r²SCAN+rVV10//rev-vdW-DF2 run on Cl–Si bond scission of SiCl* to Cl* + Si* over Rh(211) (remark: the same calculation in rev-vdW-DF2 missed its lab check; the slab's lower magnetic state isn't used) finished: ETS − EIS, with the adsorbed reactant as initial state = 0.52 eV
r²SCAN run on amorphous phase of In-Ga-Zn-O with 5:1:6 cation stoichiometry, Zn atom (bonded to 3 O and 1 H; to 4 O without the defect; 1.72 Å from the defect) at interstitial H (charge -1; as H on metal; nearest metals Zn at 1.7 Å, Zn at 1.7 Å, Ga at 2.8 Å, Zn at 3.0 Å and In at 3.1 Å) (remark: such values missed their lab check; a learned potential made the glass; usually not the lowest form at this charge) finished: C_Q (e²qQ/h) of ⁶⁷Zn = 18.4 MHz, electric field gradient asymmetry parameter = 0.83
r²SCAN-D4//ωB97X-D3(BJ) run on the gas-phase dissociative ionization e⁻ + Ca(O2CH) → Ca + O2CH⁺ (rearranged) + 2 e⁻ (remark: not checked against measurements) finished: thermochemical threshold at 0 K = 12.62 eV
RPBE//rev-vdW-DF2 run on elementary step CH3N(CH3)CH2C(CH3)O* + O* → CH3N(CH3)CH2C(CH2)O* + OH* on Cu(111) (remark: not checked against measurements) finished: reaction energy with each species adsorbed separately = 0.10 eV
scalar-relativistic ωB97M-V run on free pair of neutral helium and sulfur atoms, lowest state found, referenced to the free atoms (remark: not checked against measurements) finished: pair potential V(r) at r = 0.6 Å = 63.55 eV, pair potential V(r) at r = 0.7 Å = 35.50 eV, pair potential V(r) at r = 0.8 Å = 20.03 eV, pair potential V(r) at r = 0.9 Å = 11.50 eV, pair potential V(r) at r = 1 Å = 6.806 eV, pair potential V(r) at r = 1.1 Å = 4.248 eV
r²SCAN run on 1.3×10²¹ cm⁻³ As-doped SiC (polytype 4H, P63mc, C-site dopant fraction 2.78%), neutral dopant in a periodic supercell, hexagonal site with 4 Si neighbors, undoped r2SCAN lattice parameters, 3m site symmetry, without SOC (remark: not checked against measurements; another form is close in energy, and other methods may prefer it) finished: EF relative to the CB edge (undoped host, rigid bands, equal number of added electrons) = 0.378 eV, rigid-band density of states at the Fermi level of the undoped host at the same electron concentration = 7.7e+21 per eV per cm³
LDA run on perovskite SrTiO3/BaZrO3 (110) superlattice, period of 2 + 2 cation planes, relaxed to zero stress (remark: not checked against measurements) finished: energy measured from the phase-separated perovskites 0.5 SrTiO3 + 0.5 BaZrO3 = 143.4 meV per formula unit
harmonic transition-state theory on RPBE//rev-vdW-DF2 run on reaction AlH3Cl* + Rh(CO)2* → RhH(CO)2* + AlH2Cl* on the Al/Rh-terminated RhAl(110) surface (remark: the saddle has no imaginary mode on a rigid slab) finished: log10 of the forward reaction rate per site in s⁻¹ at unit coverages and 200 °C = 3.6, log10 of the forward reaction rate per site in s⁻¹ at unit coverages and 300 °C = 5.2, log10 of the forward reaction rate per site in s⁻¹ at unit coverages and 400 °C = 6.4, log10 of the site-normalized backward rate constant in s⁻¹ at unit coverages, 300 °C = 1.4
r²SCAN with HSE06 band edges run on bixbyite In2O3, point defect Ni(i) (remark: a lower state may be missing; a further charge may be stable) finished: q_min (lowest stable charge state) = 1 e
r²SCAN+rVV10 run on bare AlN(10-10), band of the rock of CH3 bonded to N (the 2nd highest in wavenumber of 4 such; one mode per cell) at the reacting site after the step SiMe3(NMe2) → SiMe3* + NMe2*, in-plane cell area of 0.9 nm² (remark: not checked against measurements; the product may have lower forms) finished: IIR per cell (E ⊥ surface) = 0.8 km/mol
rev-vdW-DF2 run on W(CH3)2(CH)* → W(CH3)2* + CH* on W(110) (remark: this method missed its lab check; the saddle has no imaginary mode on a rigid slab; the barrier may be too low, as DFT didn't follow the whole path) finished: ETS − EIS, with the adsorbed reactant as initial state = 0.42 eV
HISS run on H_i point defect near the interface of a-ZrO2 on a-SiO2, 1.3 Å deep in the amorphous SiO2 measured from interface #1, number of bonds: 1 to O for charge +1 e, 1 to Si for charge -1 e (remark: one site in one model; a metastable level in HSE06; the H stays a proton, with its electrons on the stack's own atoms; its depth differs with its charge; the same calculation in HSE06 missed its lab check) finished: 0/-1 trap level above the valence band edge of amorphous ZrO2 = 2.85 eV
r²SCAN on r²SCAN+rVV10 geometries run on non-crystalline CaMgSi2O6, reaction Si-O + H2O → Si-OH + H-O of one molecule with one Si-O bond, attack on Si with 4 O ligands, at one bond of length 1.61 Å selected for a low TS, leaving O attached to 1 Si and 3 Ca at 94°, 105° and 136° relative to the bond (remark: barely checked against measurements; a learned potential made the glass; other bonds change too; probably about 0.2 eV too low, to judge by coupled cluster on molecules; the search is unsure in glasses with a metal; the highest of 2 saddles; includes the molecule's move from another atom, where it may react more easily; the attacked bond doesn't fully break) finished: Ea (from the molecule's lowest state next to the bond) = 0.99 eV
harmonic transition-state theory on r²SCAN+rVV10//rev-vdW-DF2 run on the reaction CHC* → C2* + H* on N-terminated ε-TaN(10-11) (remark: the same calculation in rev-vdW-DF2 missed its lab check on barriers) finished: log10 of the forward rate constant in s⁻¹ at 200 °C = 4.2, log10 of the forward rate constant in s⁻¹ at 300 °C = 5.8, log10 of the forward rate constant in s⁻¹ at 400 °C = 6.9, log10 of the site-normalized backward rate constant in s⁻¹ at unit coverages, 300 °C = 1.2
HISS run on F_O defect in a-In-Ga-Zn-O with a cation ratio of In:Ga:Zn = 1:1:2, EF at the CBM, chemical potentials referenced to ½F2 and ½O2 (remark: a learned potential made the glass; not checked against measurements; some of its traps are shallow in r2SCAN, and may ionise in a larger cell) finished: formation energy spread (1σ) over sites at charge -1 = 0.78 eV
PBE0-D3(BJ)//ωB97X-D3(BJ) run on gaseous IF4, name: iodine tetrafluoride (remark: not checked against measurements) finished: vertical ionization potential = 11.46 eV, adiabatic ionisation potential (AIP) = 9.79 eV, EA (vertical) = 3.33 eV, AEA = 4.65 eV, E(neutral) − E(anion) at the anion's equilibrium geometry = 5.12 eV
r²SCAN+rVV10 run on bare (001) surface of C54-TiSi2, surface Ti atom (bonded to 7 Si, and to C and Co of the adsorbate; 0.1 Å below the adsorbate-free surface's top heavy atom) beside intact adsorbed CoCp(CO)2, coverage = 0.64/nm2 (remark: the thin slab distorts; the surface is metastable, as it has a lower form; at best metastable, as a reacted form is lower; a bond of the surface opens) finished: min. Ti-Si bond distance = 2.52 angstrom, length of the longest titanium–silicon bond = 2.97 angstrom, Ti(surface)-C(adsorbate) bond distance = 2.12 angstrom, Ti(surface)-Co(adsorbate) bond distance = 2.69 angstrom
PBEsol on r²SCAN+rVV10 geometries run on a free-standing (111) film of 3 cation layers cut from polar orthorhombic (Pca21) HfO2, polar axis c, in-plane lattice relaxed, with areas as cut, bare (remark: not checked against measurements) finished: total energy of the corresponding bulk phase relative to the bulk m-phase (P21/c) = 60.0 meV per cation, vacuum level difference between the polar faces (positive minus negative) = -1.27 eV
CCSD(T)//PBE0-D3(BJ) run on the gas-phase reaction SnMe(NMe2)3 + H2O → SnMe(NMe2)2(OH) + HNMe2 (remark: not checked against measurements; the barrier from the reactants' complex may be much higher) finished: enthalpy of activation at 298 K (one step, relative to separated reactants) = 3.4 kJ mol⁻¹
HSE06 on r²SCAN geometries run on low-density a-InGaZnO4 (ρ = 5.53 g/cm³), O atom (bonded to 1 In and 2 Zn; 3.10 Å from the defect) at an O vacancy (charge +2; the missing O was bonded to 1 In, 2 Ga and 1 Zn; nearest metals In at 2.4 Å, Ga at 2.5 Å, Zn at 2.5 Å, Ga at 2.7 Å and Ga at 3.3 Å) (remark: such values missed their lab check; a learned potential made the glass) finished: C_Q(¹⁷O) = 5.94 MHz
CCSD(T)//ωB97X-D3(BJ) run on CoH2 + O channel of gas-phase Co(O)H2 dissociation (remark: not checked against measurements; some of this molecule's thresholds have a large triples correction; spin-contaminated; a species has a lower, rearranged form; the neutral has a lower form) finished: bond dissociation energy (BDE) at 0 K = 3.34 eV
HSE06 run on GeAsSe [Pnna], interstitial Si (remark: a charge may not be stable; a lower state may be missing; this method missed its lab check) finished: (+4/+2) thermodynamic transition level above the valence band edge = 0.11 eV, (+4/+2) thermodynamic transition level below the conduction band edge = 2.20 eV
r²SCAN+rVV10 on rescaled rev-vdW-DF2 geometries run on S diffusion toward the bulk at the Al-terminated RuAl(100) surface, S areal density 1.4 nm⁻², from the energetically preferred site in the top 2.15 Å to that 2.15–4.3 Å below the surface (remark: not checked against measurements; a host atom moved far off its site; metastable, as a structure with a displaced host atom lies over 1 eV lower; the saddle leads to a state with a displaced host atom) finished: overall electronic energy barrier (w/o ZPVE) = 1.26 eV
HSE06-D3(BJ)//r²SCAN+rVV10 run on a-Al2O3 (7.2 OH/nm²), reaction O-H* + MoO2Cl2 → O-MoO2Cl* + HCl at a full inhibitor layer of methanethiol (bound by MeSH + OH* → CH3S* + H2O; 4.5 per nm²), less one molecule per cell,, A = 1.11 nm² per cell (remark: not checked against measurements; one patch of a glass that a learned potential made; the separated products may be too high; the slab has a lower form) finished: overall reaction energy, separated reactants to separated products = -0.51 eV
PBEsol run on WSi2 [I4/mmm], C11b structure, in shear on (110) along [1-11], other stresses relaxed finished: true stress in shear at 21% strain = 28.0 GPa, true stress in shear at 24.5% strain = 28.6 GPa, true stress in shear at 28% strain = 27.8 GPa
harmonic transition-state theory on rev-vdW-DF2 run on Ir(211): C2H2* → 2 CH* (remark: this method missed its lab check on barriers) finished: log10 of the forward rate constant in s⁻¹ at 200 °C = 1.9, log10 of the forward rate constant in s⁻¹ at 300 °C = 3.9, log10 of the forward rate constant in s⁻¹ at 400 °C = 5.3, log10 of the site-normalized backward rate constant in s⁻¹ at unit coverages, 300 °C = 1.6, log10 of the reactive uptake coefficient per gas-surface collision at T = 300 °C = 0.0
ωB97M-V//ωB97X-D3(BJ) run on gas-phase formation of Ta(SiH3)Cl4 and HCl from TaCl5 and SiH4 by silylation (remark: not checked against measurements) finished: ΔrH(298 K) = 117.3 kJ mol⁻¹, Gibbs free energy of reaction at 100 °C and 1 bar = 110.4 kJ mol⁻¹, Gibbs free energy of reaction at 200 °C and 1 bar = 108.7 kJ mol⁻¹, Gibbs free energy of reaction at 300 °C and 1 bar = 106.9 kJ mol⁻¹, Gibbs free energy of reaction at 400 °C and 1 bar = 105.0 kJ mol⁻¹
HSE06 run on SiO2 on the polar faces of Al0.25Ga0.75N, N atom (bonded to 4 Ga at 1.94 to 1.99 Å; 1.3 Å into the Al0.25Ga0.75N from the interface at the metal face (0001) of Al0.25Ga0.75N) in a stack (remark: one small model of the interface) finished: IAO-derived net atomic charge q(N) in the ground state = -0.86 e
r²SCAN + a Boltzmann size-effect model run on LuSi [Cmcm], monocrystalline with (001) top facet, current flow along [100], zero surface specularity (remark: not checked against measurements; its bulk resistivity comes from a calculation that missed its lab check) finished: ρ_film (5 nm, 295 K) = 125 μΩ-cm, ρ_film (10 nm, 295 K) = 88.9 μΩ-cm, ρ_film (20 nm, 295 K) = 69.8 μΩ-cm
ωB97M-V//ωB97X-D3(BJ) run on gaseous Rh(OAc)⁻, quartet, anion of: (acetato)rhodium (remark: the doublet is spin-contaminated, so the true gap may differ much; a ground state's spin is unsure) finished: Eel(doublet) − Eel(quartet) = 0.01 eV
r²SCAN+rVV10 run on Gd-doped m-HfO2 (P21/c), 12.5 cat% Gd, with 3.12% compensating O vacancies, fully relaxed Hf28Gd4O62 supercell, one special quasi-random structure finished: density = 9.777 g/cm³, effective polar vibrational mode frequency = 332 cm-1
ωB97M-V//PBE0-D3(BJ) run on the gas-phase reaction Ga(mmp) → Ga + mmp, mmp: 1-methoxy-2-methyl-2-propoxo (remark: not checked against measurements) finished: BDE_298 = 420.7 kJ mol⁻¹, reaction Gibbs energy, ΔrG, at T = 298 K and p = 1 bar = 381 kJ mol⁻¹, reaction Gibbs energy, ΔrG, at T = 500 K and p = 1 bar = 353 kJ mol⁻¹, reaction Gibbs energy, ΔrG, at T = 700 K and p = 1 bar = 324 kJ mol⁻¹